DFT results

reactant complex of the gas-phase protolysis Co(Me-amd)2 + HCl → Co(Me-amd)Cl + HMe-amd, quartet; HMe-amd: N,N'-dimethylacetamidine, Me-amd: N,N'-dimethylacetamidinate by ωB97X-D3(BJ) -> H-N internuclear distance for the bond formed in going from reactants to products 1.60 Å, bond order (Mayer) of the H–N bond formed on going from reactants to products 0.12
product complex of the gas-phase protolysis Hf(N(CH3)2)3Cp + CH3OH → Hf(N(CH3)2)2(CH3O)Cp + HN(CH3)2, spin multiplicity 1 by ωB97X-D3(BJ) -> H-N internuclear distance for the bond formed in going from reactants to products 1.02 Å, bond order (Mayer) of the H–N bond formed on going from reactants to products 0.94